First-principles data

## N on O's site in amorphous In-Zn oxide (In:Zn = 1:2), at an O site originally bonded to Zn at 1.92 Å, Zn at 1.99 Å, Zn at 2.06 Å, In at 2.28 Å, Fermi level at the conduction band minimum, against ½N2 and ½O2
HISS results
remark: a learned potential made the glass; not checked against measurements, and a related check on crystals missed; one site in one model
defect formation energy, q = +1: 4.86 eV
defect formation energy, q = -1: 3.87 eV